DFT results

| formula | case | functional | remark | result |
|---|---|---|---|---|
| HfSiO₄(101) with an Ir(001) overlayer | - | r2SCAN+rVV10 with HSE06 band edges | - | barrier height ΦBn 3.88 eV |
| KMgF₃(110) with a Ce(001) overlayer | - | r2SCAN+rVV10 | - | interfacial distance 1.79 Å |
| Zr/Ga₂AsP(110) metal-semiconductor junction | - | DFT-r2SCAN | - | interface energy E_int -2.10 J/m^2 |
| BaAgP(0001) covered by HfRu(111) | - | r2SCAN+rVV10 | - | minimum atom–atom distance between film and substrate 2.44 Å; interfacial dipole 2.79 eV |
| Al₀.₁₂₅Ga₀.₈₇₅As₀.₅₆₂₅Sb₀.₄₃₇₅/In₀.₁₂₅Al₀.₈₇₅As₀.₅₆₂₅Sb₀.₄₃₇₅, strained to InP (001) | - | HSE06 with spin–orbit coupling | - | conduction band offset of the second layer with respect to the first layer 0.378 eV; valence band offset of the first layer with respect to the second layer 0.335 eV; calculated bandgap of the first layer 0.843 eV; calculated bandgap of the second layer 1.556 eV |
| fcc Co(111)/NiO(100) interface | - | r2SCAN+rVV10 with HSE06 band edges | this method failed a lab check: a barrier's change between two metals on one substrate | barrier height ΦBn 2.53 eV; barrier height ΦBp 2.10 eV |
| AgTaO₃/KNbO₃, strained to AgTaO₃ (001) | - | a dielectric-dependent hybrid with spin–orbit coupling | this method failed a lab check: barrier for electrons | conduction band offset of the second layer with respect to the first layer -0.858 eV |
| I4/m Ti4O5(101) on P63/mmc MoSe2(0001) | - | r2SCAN+rVV10 | - | minimum atom–atom distance between film and substrate 2.51 Å; interfacial dipole -1.28 eV |
| HfSi(111) with a Ga(010) overlayer | - | r2SCAN+rVV10 | - | interface separation energy 2.32 J/m^2; Wad (capped at 2γ_metal) 2.32 J/m^2; contact angle θ 41 degrees; interfacial distance 1.09 Å |
| P-3m1 CaZn2P2(10-11) on P-4m2 Si3Ge(110) [diamond structure (100)] | - | r2SCAN+rVV10 | - | minimum atom–atom distance between film and substrate 2.28 Å; interfacial dipole -1.05 eV |
| Fd-3m PrMg2(110) on R-3c AlF3(11-20) | - | r2SCAN+rVV10 | this method failed a lab check: work of separation | work of separation per unit area 0.86 J/m^2 |
| C54-TiSi₂(010)/Si(001) interface with B substituted for Si | 1.35×10¹⁴ cm⁻² | DFT-r2SCAN | another sort of site lies lower; an idealized interface; this method failed its lab check | change in n-type Schottky barrier height (doped − undoped) 0.21 eV |
| CuAl(101̄)/Ta₃N₅(001) interface | - | r2SCAN+rVV10 with HSE06 band edges | this method failed a lab check: a barrier's change between two metals on one substrate | barrier height ΦBn 0.11 eV; barrier height ΦBp 2.13 eV |
| Sr₄P₂O(001) covered by AlTi₄N₃(0001) | - | r2SCAN+rVV10 | this method failed a lab check: work of separation | work of separation per unit area 1.33 J/m^2 |
| PtSn(101̄0) covered by Y₄C₅(100) | - | r2SCAN+rVV10 | - | work of separation per unit area 1.51 J/m^2; minimum atom–atom distance between film and substrate 2.31 Å; work function difference (film minus the substrate) -1.03 eV |
| interface between Hf₀.₉La₀.₁O₁.₉₅ and Si₃Ge | - | DFT-r2SCAN | a learned potential made the glass; this method failed its lab check | density ρ of the insulating film 8.592 g/cm^3; ion-clamped dielectric constant of the insulator 4.111 |
| Bi₄Si₃O₁₂(110) covered by LaMg₂(110) | - | r2SCAN+rVV10 | this method failed a lab check: work of separation | work of separation per unit area 3.35 J/m^2 |
| MoPt₂Si₃/Si(001) metal-semiconductor junction | - | DFT-r2SCAN | - | interface energy E_int 0.35 J/m^2 |
| NbB(010)/monoclinic HfO₂(111̄) interface | - | r2SCAN+rVV10 with HSE06 band edges | this method failed a lab check: a barrier's change between two metals on one substrate | barrier height ΦBn 1.47 eV; barrier height ΦBp 4.20 eV |
| LaScO3/YLuO3 on LaScO3(001) | - | a dielectric-dependent hybrid with spin–orbit coupling | - | valence band offset of the first layer with respect to the second layer -0.358 eV; calculated bandgap of the first layer 6.168 eV; calculated bandgap of the second layer 6.366 eV |
| interface between Si₀.₉Al₀.₁O₁.₉₅ and GaN | - | r2SCAN with hybrid band edges | a learned potential made the glass; this method failed a lab check: barrier for electrons | electron injection barrier 4.365 eV |
| ZrB₂(0001)/GaN(0001) interface with interstitial H | 0.71×10¹⁴ cm⁻² | DFT-r2SCAN | the reference site may not be converged; an idealized interface; this method failed its lab check on Si and Ge | interface segregation energy with respect to a bulk-like site in GaN -2.68 eV; interface segregation energy with respect to a bulk-like site in ZrB₂ -1.89 eV |
| interface between Hf₀.₉Al₀.₁O₁.₉₅ and Si | - | DFT-r2SCAN | a learned potential made the glass; this method failed its lab check | density ρ of the insulating film 8.418 g/cm^3; ion-clamped dielectric constant of the insulator 3.997 |
| Ti₃AlC(110)/ilmenite-type CaSnO₃(011̄2) interface | - | r2SCAN+rVV10 with HSE06 band edges | this method failed a lab check: a barrier's change between two metals on one substrate | barrier height ΦBn 0.41 eV; barrier height ΦBp 4.39 eV |
| Mg₃Sb₂(101̄1) covered by Ga₂Te₅(100) | - | r2SCAN+rVV10 | - | work of separation per unit area 0.36 J/m^2; minimum atom–atom distance between film and substrate 2.77 Å; interfacial dipole 1.64 eV |
| AlInP₂(001) [zincblende (100)] covered by CoSn(101̄0) | - | r2SCAN+rVV10 | - | minimum atom–atom distance between film and substrate 2.21 Å; interfacial dipole 0.03 eV |
| Si₀.₇₅Ge₀.₂₅ on (110) Si with Be substitution for either Ge or Si at the interface | 1.19×10¹⁴ cm⁻² | DFT-HSE06 | the alloy is an ordered stand-in | ΔE vs. main interface site (Si site, Si interior) 0.31 eV; dopant energy on the Ge lattice site in the second Si₀.₇₅Ge₀.₂₅ atomic layer from the interface, relative to the primary interface site 0.06 eV; dopant energy on the Si lattice site in the second Si₀.₇₅Ge₀.₂₅ atomic layer from the interface, relative to the primary interface site 0.00 eV; E_rel (Si site, Si₀.₇₅Ge₀.₂₅ interior, main interface site = 0) -0.04 eV |
| Fm-3m NiSi2(110) on P42/mnm TiO2(100) | - | r2SCAN+rVV10 | this method failed a lab check: work of separation | work of separation per unit area 0.83 J/m^2 |
| MoTeS/WTeSe bilayer | - | HSE06 with r2SCAN's spin-orbit shift | - | calculated bandgap of the bottom layer 1.493 eV; calculated bandgap of the top layer 1.490 eV |
| CuInTe₂(110)/CuGaTe₂(110) | - | r2SCAN+rVV10 with HSE06 band edges | this method missed its lab check | conduction band offset of the film with respect to the substrate -0.39 eV |
| SnO monolayer/Al(100) | - | r2SCAN+rVV10 | - | Wad (unrelaxed) 0.511 J/m^2; interlayer distance 2.605 Å; work function Φ of the contact 4.392 eV; vacuum level shift on adding the 2D layer -0.537 eV |
| W₀.₂₅Mo₀.₇₅Te₂/MoS₂ bilayer | - | r2SCAN+rVV10 with HSE06 band edges | this method failed a lab check: barrier for holes | valence band offset of the bottom layer with respect to the top layer -1.183 eV |